[HSEsol] Al4P2AsSb [R3m], (11-20) surface plane, 4.0 Å film: calculated direct band gap = 2.605 eV
[BLYP] Nb3Ta3C4N2 [C2] (remark: doubtful: it includes the strain energy of another functional's geometry): formation energy referenced to the C2 phases of TaNbN2 and TaNbC2 = -33.52 meV per atom
[LAK] R8 Si [R-3], (10-11) surface, 10.5 Å film, hydrogen-capped: calculated bandgap energy = 0.95 eV [experiment: bulk Si (diamond structure, Fd-3m): band gap = 1.12 eV]
[PBEsol] α-PbO2 [Pbcn], (100) surface plane, 7.6 Å film: calculated bandgap energy = 0.49 eV [experiment: bulk PbO2 (β, P42/mnm): optical gap = 1.7 eV]
[revPBE] Heusler SnFe2Ti [Fm-3m], (110) surface plane, 10.5 Å film (remark: doubtful: it includes the strain energy of another functional's geometry): E_surf = 1.89 J/m2
[PBEsol] MgCNi3 [R-3m] (remark: doubtful): DOS near EF (about ±0.4 eV) = 0.685 states/eV per atom
[PBEsol] TaMoN2 [P-3m1], neutral Ta-on-Mo antisite, 36-atom cell: avg. 1NN radial relaxation around the defect (+ outward, − inward) = -0.002 Å, maximum change in position of a host atom = 0.034 Å
[r2SCAN] Al3GaPAs3 [Pm]: calculated bandgap energy = 1.72 eV
[r2SCAN] SnTiBa2O6 [Amm2], neutral Sn monovacancy (VSn), 40-atom cell: calculated width of the largest electronic gap close to EF = 2.856 eV, calculated HOMO-LUMO gap = 0.000 eV
[PBE+D3(BJ)] In4AlGa3S3Se5 [Pm]: enthalpy of formation = -0.56 eV per atom
[LDA] AlCuSSe [Cc]: calculated bandgap energy = 1.71 eV
[LDA] AlKF4 [I-4m2], (100) surface plane, 11.0 Å film: electron affinity = 3.25 eV